| Compound | Space group | System | Functional | Result |
|---|---|---|---|---|
| intermetallic RuIn3 | P4_2/mnm, #136 | - | HSE06 | computed electronic band gap 0.57 eV |
| intermetallic Ti7CoCu8 | Pmm2, #25 | +3% uniaxial strain along [001], other dimensions held | r²SCAN | DOS near EF (about ±0.4 eV) 0.624 states/eV per atom; elastic strain energy 6.315 meV atom⁻¹; uniaxial tensile stress (negative in compression) 5.157 GPa |
| CSe2 (carbon diselenide) | Pbcn, #60 | - | evGW0@r2SCAN | computed smallest valence-to-conduction band gap at the same k-point 4.944 eV |
| sodium barium tantalum oxide (NaBa4Ta3O12) | Im-3m, #229 | +1.5% shear strain between [110] and [001] | r2SCAN+rVV10 | elastic strain energy 0.853 meV atom⁻¹; shear stress 1.297 GPa |